Calculated properties

We ran r2SCAN on r2SCAN+rVV10 geometries on a free-standing (110) film of 8 cation layers cut from monoclinic (P21/c) Hf0.5Zr0.5O2 (Hf and Zr in alternate planes, at +1.5% biaxial strain, bare) (remark: not checked against measurements) and found that its γ_surf (mean of both faces, relative to the equally strained crystal) is 1.52 J/m2, its energy with respect to strain-free monoclinic bulk (P21/c) is 477.7 meV per cation, its energy of the equally strained parent crystal relative to the unstrained bulk monoclinic (P21/c) phase is 9.6 meV per cation and its abs(E_vac(top face) − E_vac(bottom face)) is 0.03 eV.
We ran r2SCAN+rVV10 on an unsupported (101) nanosheet comprising 12 cationic layers of orthorhombic Pca21-ZrO2 (polar direction c, 37 Å² surface cell with 1 H⁺ attached to the negative face and 1 OH⁻ to the positive face) (remark: not checked against measurements) and found that its γ_surf (mean of both faces, relative to the crystal and free H2O at 0 K) is 1.40 J/m2, its E_rel w.r.t. monoclinic P21/c bulk and H2O(g) at 0 K is 304.6 meV per cation and its energy of the parent bulk crystal relative to the bulk monoclinic (P21/c) phase is 34.8 meV per cation.
We ran PBEsol on r2SCAN+rVV10 geometries on a free-standing (100) film of 6 cation layers cut from non-polar orthorhombic (Pbcn) HfO2 (indexed on a 4.9 × 5.7 × 5.2 Å cell, in-plane lattice relaxed, with areas as cut, bare) (remark: not checked against measurements) and found that its γ_surf (mean of both faces) is 1.86 J/m2, its energy above the bulk monoclinic (P21/c) polymorph is 707.6 meV per cation, its energy of the parent bulk crystal relative to the bulk monoclinic (P21/c) phase is 133.1 meV per cation and its abs(E_vac(top face) − E_vac(bottom face)) is 0.00 eV.
When free-standing TiO2 in the rutile structure (P42/mnm, (110) slab, thickness = 4 cation layers) (2 by 1 cell, each surface having taken up 2 HF for every 38 Å²) is calculated with LDA on r2SCAN+rVV10 geometries (remark: not checked against measurements), the γ_surf (mean of both faces, relative to the crystal and free HF at 0 K) is -0.50 J/m2 and the energy of adsorption on the initially bare film, per HF (negative when energetically favoured) is -1.520 eV.